hybrid DFT (HSE06) gives rhombohedral AgCoY2O6 (space group No. 148) a magnetization M of 0.20 μ_B/atom. SCAN predicts that monoclinic Al7Co2Nb2Ta (space group No. 8) (remark: doubtful: the average over energy may be far from the value at the Fermi level itself, and can even change the other way) has an average DOS within approximately ±0.4 eV of the Fermi level of 0.615 states/eV per atom. MACE-MPA-0 (machine-learned potential) gives Ti3SbO2 (space group P-3m1) a bulk modulus of 181 GPa. r2SCAN+D3(BJ) predicts that orthorhombic CH3SiNO (space group No. 62) (on the lattice of CH3GeNO) has a mean nearest-neighbour distance of 1.349 Å and a mean distance d_avg of the 3 nearest atoms from the Si site of 1.475 Å.